DFT results

DFT-r2SCAN run on orthorhombic ScFe2C2 (#70) finished: formation energy = -0.1 eV/atom
r²SCAN+rVV10 run on tetragonal YZrBi (#139) finished: formation energy = -0.7 eV/atom
DFT-r2SCAN run on monoclinic PdPt5Cu6 (#10) finished: formation energy = -0.1 eV/atom
DFT-r2SCAN run on BaPd2AgIn4 (R-3m) finished: formation energy = -0.5 eV/atom
DFT-r2SCAN run on hexagonal NiFeTe3 (#188) finished: formation energy = -0.1 eV/atom
DFT-r2SCAN run on orthorhombic MoRh2Pt (#40) finished: formation energy = -0.3 eV/atom
DFT-r2SCAN run on NaSbP2S6 (P21/c) finished: formation energy = -0.5 eV/atom
r²SCAN+rVV10 run on orthorhombic MgSb (#61) finished: formation energy = -0.4 eV/atom
DFT-r2SCAN run on tetragonal RhRuTaO6 (#102) finished: formation energy = -1.8 eV/atom
DFT-r2SCAN run on Ta2Fe5GaB2 (P4/mbm) finished: formation energy = -0.3 eV/atom
DFT-r2SCAN run on orthorhombic Ca2Mg5Ag5 (#47) finished: formation energy = -0.2 eV/atom
r²SCAN+U run on monoclinic CuMn4O8 (#12) finished: formation energy = -1.7 eV/atom
DFT-r2SCAN run on orthorhombic La2NBr2F (#72) finished: formation energy = -2.8 eV/atom
DFT-r2SCAN run on Ag3Cd2PuO6 (C2/m) finished: formation energy = -1.4 eV/atom
DFT-r2SCAN run on cubic BaMg3Cu (#221) finished: formation energy = 0.0 eV/atom
r²SCAN+U run on monoclinic BaFe2Nb2(PO4)6 (#14) finished: formation energy = -2.6 eV/atom
r²SCAN+rVV10 run on rhombohedral Rb4BiNp3Te8 (#166) finished: formation energy = -1.3 eV/atom
DFT-r2SCAN run on monoclinic MgTiSiO5 (#9) finished: formation energy = -3.1 eV/atom
DFT-r2SCAN run on orthorhombic LaAuAl2 (#63) finished: formation energy = -0.7 eV/atom
DFT-r2SCAN run on Sr3In3Al (C2/m) finished: formation energy = -0.5 eV/atom
DFT-r2SCAN run on orthorhombic MgAl4S7 (#31) finished: formation energy = -1.3 eV/atom
r²SCAN+rVV10 run on orthorhombic Fr2VSe3 (#63) finished: formation energy = -1.2 eV/atom
DFT-r2SCAN run on orthorhombic PuFe2GeC (#63) finished: formation energy = -0.2 eV/atom
DFT-r2SCAN run on CsRb4F5 (C2/m) finished: formation energy = -2.9 eV/atom